First-principles data

With r2SCAN meta-GGA, we obtain for ZnSO₄·H₂O in C2/c (at 300 K) a κL along a in a single 100 nm grain of 3.2 W m⁻¹ K⁻¹, an intragrain lattice thermal conductivity along b for a grain size of 100 nm of 2.5 W m⁻¹ K⁻¹ and a lattice thermal conductivity κL of an individual 100 nm crystallite along the c axis of 2.4 W m⁻¹ K⁻¹.
With r2SCAN meta-GGA, we obtain for SrAl₂O(BO₃)₂ in R-3c (at 300 K) a κL along a in a single 100 nm grain of 3.1 W m⁻¹ K⁻¹, an intragrain lattice thermal conductivity along b for a grain size of 100 nm of 3.1 W m⁻¹ K⁻¹ and a lattice thermal conductivity κL of an individual 100 nm crystallite along the c axis of 2.5 W m⁻¹ K⁻¹.
Calculations on Sr(H₂PO₂)₂ in C2/c (at 300 K) with r²SCAN+rVV10 yield a κL along a in a single 100 nm grain of 0.76 W m⁻¹ K⁻¹, an intragrain lattice thermal conductivity along b for a grain size of 100 nm of 3.4 W m⁻¹ K⁻¹ and a lattice thermal conductivity κL of an individual 100 nm crystallite along the c axis of 3.4 W m⁻¹ K⁻¹.
Calculations on TiTa(PO₄)₃ in R3c (at 300 K) with r2SCAN meta-GGA yield a κL along a in a single 100 nm grain of 1.5 W m⁻¹ K⁻¹, an intragrain lattice thermal conductivity along b for a grain size of 100 nm of 1.5 W m⁻¹ K⁻¹ and a lattice thermal conductivity κL of an individual 100 nm crystallite along the c axis of 1.3 W m⁻¹ K⁻¹.
With r2SCAN meta-GGA, we obtain for Sc2(SeO3)2(SeO4) in P21/c (at 300 K) a κL along a in a single 100 nm grain of 1.1 W m⁻¹ K⁻¹.
With r2SCAN meta-GGA, we obtain for Ca(PF₆)F in P-1 (at 300 K) a κL along a in a single 100 nm grain of 2.2 W m⁻¹ K⁻¹ and an intragrain lattice thermal conductivity along b for a grain size of 100 nm of 1.3 W m⁻¹ K⁻¹.
Calculations on BaPt(PO4)2 in C2/m (at 300 K) with r2SCAN meta-GGA yield an intragrain lattice thermal conductivity along b for a grain size of 100 nm of 3.6 W m⁻¹ K⁻¹ and a lattice thermal conductivity κL of an individual 100 nm crystallite along the c axis of 1.5 W m⁻¹ K⁻¹.
Calculations on Ni(ClO₄)₂ in R-3 (at 300 K) with r²SCAN+rVV10 yield a κL along a in a single 100 nm grain of 3.1 W m⁻¹ K⁻¹, an intragrain lattice thermal conductivity along b for a grain size of 100 nm of 3.1 W m⁻¹ K⁻¹ and a lattice thermal conductivity κL of an individual 100 nm crystallite along the c axis of 1.2 W m⁻¹ K⁻¹.